Calculated properties

Tl2BaNbCl8 in P2/m; r²SCAN+rVV10; electron band mass: 2.40 mₑ
Tl4InI5 in I4/m; r²SCAN+rVV10; electron band mass: 0.31 mₑ
CsRb2Tl3F6 in C2/m; r²SCAN; electron band mass: 0.50 mₑ
Rb3LuSb2O6 in P-3m1; r²SCAN; electron band mass: 0.84 mₑ
CsSO3Cl in P2_1/c; r²SCAN; electron band mass: 3.10 mₑ
NaCuRe2O8 in C2/m; r²SCAN; electron band mass: 4.20 mₑ
Tl4Pm3HoS8 in R-3m; r²SCAN+rVV10; electron band mass: 1.00 mₑ
YP3O9 in Cc; r²SCAN; electron band mass: 0.57 mₑ